DFT results

With r²SCAN, we obtain for titanium sulfide (TiS2) (Pbcn, no. 60) a density of 3.236 g/cm³, a mean distance to the nearest neighbour of 2.338 Å, a lattice constant a of 5.459 Å, a lattice constant b of 7.005 Å, a lattice constant c of 6.011 Å and a mean distance from the S site to its 3 nearest neighbours of 2.432 Å. As measured, TiS2 (P-3m1) has a density of 3.22 g/cm³ (293 K).